Computed values

LaIrAs2 [R-3m] by DFT (r2SCAN) => unit cell dimension a 4.073 Å, c-axis lattice parameter 17.22 Å
In2Ga2N3As [R3m], (11-20) surface, 5.3 Å film by rev-vdW-DF2 => ionization energy 5.13 eV
tetragonal ordered Ta0.2Nb0.8Mn [P4/mmm, No. 123], (101) facet, 5.9 Å film by N12 => electron work function 3.56 eV
tetragonal Ta5Ru3 [P4/mmm, No. 123], (110) facet, 9.0 Å film by DFT (r2SCAN) => average nearest-neighbor distance 2.643 Å, extent of the slab's atomic coordinates along the surface normal 6.890 Å, minimum nearest-neighbour distance 2.544 Å
rhombohedral Pt2NiAg [R-3m, No. 166] by HISS => theoretical band gap 0.00 eV
orthorhombic Cu2SiS3 [Cmc2_1, No. 36] by HSEsol => theoretical band gap 2.46 eV [measured: Cu2SiS3 (phase not stated): band gap 2.56 eV]
cubic Rh7Pd [Fm-3m, No. 225], Pd-site Au (Au_{Pd}), 1 in 4 by DFT-PBEsol => ΔE_sub 0.50 eV
Sn3PtS4Se4 [P3m1], Ga substituting for Sn (site 1 of 3), 1 in 9 by rVV10 => ΔE_sub 0.23 eV